Calculated properties

## ordered GaTe0.5Se0.5 in P-6m2, No. 187, Ge-on-Ga substitution (next to 1 Ga and 3 Te), site fraction 1/16
PBE+D3(BJ) results
length of lattice vector a: 3.944 Å
lattice parameter c: 16.30 Å
⟨d⟩ from the doped site to its 4 NNs: 2.624 Å
relative change in volume per atom: -0.373 %